We ran r2SCAN+rVV10 on a (001) superlattice of perovskite BaTiO3 and BaZrO3 (3 and 1 cation planes in turn, stress-free) (remark: not checked against measurements) and found that its energy relative to 0.75 perovskite BaTiO3 + 0.25 perovskite BaZrO3 is 32.3 meV per formula unit.